Calculated properties

At the DFT-r2SCAN level, a tetragonal U₃Si(101) slab (slab thickness = 4.8 Å) shows a work function of 3.59 eV.

At the DFT-r2SCAN level, the (100) surface of TaNbPd [P4/nmm] (4.9 Å film) shows a work function of 3.91 eV.

At the DFT-r2SCAN level, a Ga₂AsSb(001) slab [P2₁] (slab thickness = 10.9 Å) shows a work function of 3.94 eV.

According to DFT-HSE06, the (101) surface of Rh5Al [P4/mmm] (10.6 Å film) has a work function of 4.58 eV.